Calculated properties

| formula | symmetry | functional | result |
|---|---|---|---|
| BaGeB2Se6 | P1 | r2SCAN | 5p-projected electron count per Ba site in the occupied bands 6.0; mean energy of the filled barium 5p states measured from the valence band edge -12.77 eV; 4s-projected electron count per Ge site in the occupied bands 1.3; mean energy of the filled germanium 4s states measured from the valence band edge -9.46 eV; 4p-projected electron count per Ge site in the occupied bands 2.3; 2p-projected electron count per B site in the occupied bands 2.3 |
| SnCu4Y | F-43m | r2SCAN | 4d-projected electron count per Y site in the occupied bands 2.4; centroid of the occupied Y 4d PDOS (EF = 0) -3.61 eV; 3d-projected electron count per Cu site in the occupied bands 9.7; centroid of the occupied Cu 3d PDOS (EF = 0) -3.76 eV; 5s-projected electron count per Sn site in the occupied bands 1.4; centroid of the occupied Sn 5s PDOS (EF = 0) -8.35 eV |
| Sn2AlLa2 | C2/m | r2SCAN | 5s-projected electron count per Sn site in the occupied bands 1.3; centroid of the occupied Sn 5s PDOS (EF = 0) -7.57 eV; 5p-projected electron count per Sn site in the occupied bands 2.8; centroid of the occupied Sn 5p PDOS (EF = 0) -2.30 eV |
| Bi2AgTi6 | P-62m | r2SCAN | 3d-projected electron count per Ti site in the occupied bands 3.0; centroid of the occupied Ti 3d PDOS (EF = 0) -1.24 eV; 4d-projected electron count per Ag site in the occupied bands 9.6; centroid of the occupied Ag 4d PDOS (EF = 0) -6.01 eV; 6s-projected electron count per Bi site in the occupied bands 1.6; centroid of the occupied Bi 6s PDOS (EF = 0) -11.96 eV |
| Pt6ZrY | P4/mmm | r2SCAN | 4d-projected electron count per Y site in the occupied bands 2.2; centroid of the occupied Y 4d PDOS (EF = 0) -3.44 eV; 4d-projected electron count per Zr site in the occupied bands 2.9; centroid of the occupied Zr 4d PDOS (EF = 0) -3.66 eV; 5d-projected electron count per Pt site in the occupied bands 9.0; centroid of the occupied Pt 5d PDOS (EF = 0) -3.31 eV |
| ZnCuRhSc | I-4m2 | r2SCAN | 3d-projected electron count per Zn site in the occupied bands 9.9; centroid of the occupied Zn 3d PDOS (EF = 0) -7.46 eV |
| Rb3MgI5 | I4/mcm | r2SCAN+rVV10 | 4p-projected electron count per Rb site in the occupied bands 6.0; mean energy of the filled rubidium 4p states measured from the valence band edge -10.23 eV; 5p-projected electron count per I site in the occupied bands 5.7; mean energy of the filled iodine 5p states measured from the valence band edge -1.43 eV |
| MgCr6Ge6 | Amm2 | r2SCAN | 3d-projected electron count per Cr site in the occupied bands 5.1; centroid of the occupied Cr 3d PDOS (EF = 0) -2.24 eV; 4s-projected electron count per Ge site in the occupied bands 1.4; centroid of the occupied Ge 4s PDOS (EF = 0) -8.88 eV; 4p-projected electron count per Ge site in the occupied bands 3.0; centroid of the occupied Ge 4p PDOS (EF = 0) -3.37 eV |
| IrFe8 | I4/mmm | r2SCAN | 3d-projected electron count per Fe site in the occupied bands 6.7; centroid of the occupied Fe 3d PDOS (EF = 0) -2.48 eV; 5d-projected electron count per Ir site in the occupied bands 8.1; centroid of the occupied Ir 5d PDOS (EF = 0) -3.35 eV |
| La8As3Se4S | R-3m | r2SCAN+rVV10 | 5d-projected electron count per La site in the occupied bands 2.0; 4f-projected electron count per La site in the occupied bands 0.2; centroid of the occupied La 4f PDOS (EF = 0) -2.37 eV; 4s-projected electron count per As site in the occupied bands 1.4; centroid of the occupied As 4s PDOS (EF = 0) -10.64 eV; 4p-projected electron count per As site in the occupied bands 3.7 |
| HgKOCl | Pmma | r2SCAN+rVV10 | 3p-projected electron count per K site in the occupied bands 6.0; mean energy of the filled potassium 3p states measured from the valence band edge -11.65 eV; 5d-projected electron count per Hg site in the occupied bands 9.7; mean energy of the filled mercury 5d states measured from the valence band edge -5.26 eV; 2p-projected electron count per O site in the occupied bands 5.1; mean energy of the filled oxygen 2p states measured from the valence band edge -1.99 eV |
| C7H14ClN10NdO6 | P-1 | r2SCAN+rVV10 | 2p-projected electron count per N site in the occupied bands 3.4; mean energy of the filled nitrogen 2p states measured from the valence band edge -4.77 eV; 1s-projected electron count per H site in the occupied bands 0.6; mean energy of the filled hydrogen 1s states measured from the valence band edge -6.17 eV; 3p-projected electron count per Cl site in the occupied bands 5.6; mean energy of the filled chlorine 3p states measured from the valence band edge -1.53 eV |
| Zn3La7N2 | Cmmm | r2SCAN | 5d-projected electron count per La site in the occupied bands 2.2; centroid of the occupied La 5d PDOS (EF = 0) -1.47 eV; 4f-projected electron count per La site in the occupied bands 0.2; centroid of the occupied La 4f PDOS (EF = 0) -1.70 eV; 3d-projected electron count per Zn site in the occupied bands 10; centroid of the occupied Zn 3d PDOS (EF = 0) -6.75 eV |
| Ta3GeC2 | P63/mmc | r2SCAN | 2p-projected electron count per C site in the occupied bands 3.3; centroid of the occupied C 2p PDOS (EF = 0) -5.29 eV |
| SnInZn2Ba | P4/nmm | r2SCAN | 5p-projected electron count per In site in the occupied bands 2.7; centroid of the occupied In 5p PDOS (EF = 0) -2.46 eV; 5s-projected electron count per Sn site in the occupied bands 1.7; centroid of the occupied Sn 5s PDOS (EF = 0) -7.45 eV; 5p-projected electron count per Sn site in the occupied bands 4.0; centroid of the occupied Sn 5p PDOS (EF = 0) -2.30 eV |
| Rh2Mg2La | P4/mbm | r2SCAN | 5d-projected electron count per La site in the occupied bands 2.6; centroid of the occupied La 5d PDOS (EF = 0) -2.50 eV; 4f-projected electron count per La site in the occupied bands 0.3; centroid of the occupied La 4f PDOS (EF = 0) -1.76 eV; 4d-projected electron count per Rh site in the occupied bands 8.7; centroid of the occupied Rh 4d PDOS (EF = 0) -2.15 eV |